Calculated properties

When the gas-phase dissociative ionization e⁻ + TaCl4(OSiH3) → TaCl4 + SiH3O⁺ (rearranged) + 2 e⁻ is calculated with CCSD(T)//ωB97X-D3(BJ) (remark: not checked against measurements), the thermochemical threshold energy at 0 K is 10.97 eV.

When the gas-phase ion-pair formation e⁻ + SbCl3(PMe3) → SbCl2(PMe3)⁺ + Cl⁻ + e⁻ is calculated with r2SCAN-D4//ωB97X-D3(BJ) (remark: not checked against measurements), the thermochemical threshold energy at 0 K is 5.68 eV.

When the gas-phase dissociative ionization e⁻ + ScCp2H → ScCpH + Cp⁺ + 2 e⁻ is calculated with B2GP-PLYP-D3(BJ)//ωB97X-D3(BJ) (remark: not checked against measurements), the thermochemical threshold energy at 0 K is 12.87 eV.

We ran CCSD(T)//ωB97X-D3(BJ) on the gas-phase dissociative ionization e⁻ + Ge(allyl)Me3 → Ge(allyl)Me2 + CH3⁺ + 2 e⁻ (remark: not checked against measurements) and found that its thermochemical threshold energy at 0 K is 13.26 eV.

When the gas-phase ion-pair formation e⁻ + Co(CO)(NO)(PMe3) → Co(NO)(PMe3)⁻ + CO⁺ + e⁻ is calculated with ωB97M-V//ωB97X-D3(BJ) (remark: not checked against measurements; spin-contaminated; a structure keeps a stray imaginary mode), the thermochemical threshold energy at 0 K is 15.27 eV.

When the gas-phase dissociative electron attachment e⁻ + Ge(Me-amd)2 → Ge(Me-amd) + Me-amd⁻ (Me-amd: N,N'-dimethylacetamidinato) is calculated with ωB97M-V//ωB97X-D3(BJ) (remark: not checked against measurements), the thermochemical threshold energy at 0 K is 1.39 eV.

When the ionizing electron–Cr(CO)4(PF3) collision in the gas phase that yields the Cr(CO)3(PF3) cation, a neutral CO fragment and 2 free electrons is calculated with PBE0-D3(BJ)//ωB97X-D3(BJ) (remark: not checked against measurements; a ground state's spin is unsure), the thermochemical threshold energy at 0 K is 8.67 eV.

When the gas-phase dissociative electron attachment e⁻ + Co(CO)(NO)(PMe3) → Co(CO)(PMe3) + NO⁻ is calculated with r2SCAN-D4//ωB97X-D3(BJ) (remark: not checked against measurements), the thermochemical threshold energy at 0 K is 2.28 eV.

We ran B2GP-PLYP-D3(BJ)//ωB97X-D3(BJ) on the gas-phase ion-pair formation e⁻ + MnCp(CO)(NCMe) → MnCp(NCMe)⁻ + CO⁺ + e⁻ (NCMe: acetonitrile) (remark: not checked against measurements; a ground state's spin is unsure; spin-contaminated; an electronic state is unsure) and found that its thermochemical threshold energy at 0 K is 14.55 eV.

We ran r2SCAN-D4//ωB97X-D3(BJ) on the gas-phase dissociative electron attachment e⁻ + CrCp(CO)2(NO) → Cr(CO)2(NO) + Cp⁻ (remark: not checked against measurements; the double hybrid and the other functionals disagree) and found that its thermochemical threshold energy at 0 K is 3.12 eV.

When the gas-phase dissociative ionization e⁻ + WCl5(OSiMe3) → WCl5 + OSiMe3⁺ (rearranged) + 2 e⁻ is calculated with r2SCAN-D4//ωB97X-D3(BJ) (remark: not checked against measurements), the thermochemical threshold energy at 0 K is 9.82 eV.

When the gas-phase ion-pair formation e⁻ + AlCl2(OPh) → AlCl2⁺ + OPh⁻ + e⁻ is calculated with CCSD(T)//ωB97X-D3(BJ) (remark: not checked against measurements), the thermochemical threshold energy at 0 K is 9.76 eV.

We ran ωB97M-V//ωB97X-D3(BJ) on the gas-phase dissociative electron attachment e⁻ + VO(OEt)3 → VO(OEt)2⁻ + OEt (remark: not checked against measurements; a structure keeps a stray imaginary mode) and found that its thermochemical threshold energy at 0 K is 2.08 eV.

When the gas-phase dissociative ionization e⁻ + Se(OH)(OtBu) → Se(OtBu)⁺ + OH + 2 e⁻ is calculated with ωB97M-V//ωB97X-D3(BJ) (remark: not checked against measurements), the thermochemical threshold energy at 0 K is 11.05 eV.

We ran PBE0-D3(BJ)//ωB97X-D3(BJ) on dissociative electron attachment to gas-phase Cr(CO)4(PF3) producing Cr(CO)3(PF3)⁻ and CO (remark: not checked against measurements) and found that its thermochemical threshold energy at 0 K is -0.20 eV.

When the gas-phase dissociative electron attachment e⁻ + SbH(iPr)2 → SbH(iPr)⁻ + iPr is calculated with CCSD(T)//ωB97X-D3(BJ) (remark: not checked against measurements), the thermochemical threshold energy at 0 K is 0.99 eV.